Simulation summary

formula  case  theory  remark  min. E_seg, E(most stable segregation site) − E(most stable site in bulk Ru) [eV]
N at the Σ7 (21-30)[0001] symmetric tilt grain boundary in hcp Ru  1.64 solute atoms per nm²  RPBE  the same calculation in r2SCAN missed its lab check  -1.58